DFT results

r²SCAN gives an O atom (bonded to 2 In, 1 Ga and 1 Zn; to 1 In, 1 Ga and 1 Zn without the defect; 3.55 Å from the defect) at an O vacancy holding one H (charge +1; as H on metal; the missing O was bonded to 2 In and 2 Zn; nearest metals In at 1.9 Å, In at 2.4 Å, Zn at 2.8 Å, Zn at 2.8 Å and Zn at 3.0 Å) in a-InGaZnO4 model prepared by cooling at 270 K/ps (remark: not checked against measurements; a learned potential made the glass; without the cell's charged background, about 0.2 eV higher per unit of positive charge; with the core hole its sign may differ) an initial-state contribution to the O 1s binding energy shift from the average over O atoms in the defect-free film of 0.10 eV and an initial-state chemical shift of the O 1s XPS binding energy from the same atom's defect-free value of 0.11 eV.